{"formula": "amorphous SiO₂ film surface with an areal OH density of 4.1/nm²", "case": "reaction O-H* + MoO2Cl2 → O-MoO2Cl* + HCl at a full inhibitor layer of (diethylamino)trimethylsilane (bound by SiMe3(NEt2) + H* → SiC3H9* + C4H11N; 2.8 per nm²), less one molecule per cell,, 1.45 nm² supercell, gas pressure 10 Pa", "xc": "transition-state theory on HSE06-D3(BJ)//r2SCAN+rVV10", "remark": "not checked against measurements; one patch of a glass that a learned potential made; the slab has a lower form; with estimated vibrations", "activation energy of the reaction from the adsorbed state, from the local Arrhenius slope at 400 °C [eV]": 0.83, "log10 k_fwd (k_fwd in s⁻¹, adsorbed reactant) at 400 °C": 7.0, "base-10 logarithm of the reverse rate coefficient in s⁻¹ at 400 °C": 8.5, "activation energy from the local Arrhenius slope for gaseous product desorption at 400 °C [eV]": 0.38, "lg(k_des/s⁻¹) for gaseous product desorption, T = 400 °C": 12.3, "base-10 logarithm of the reactive sticking coefficient, 400 °C": -5.7}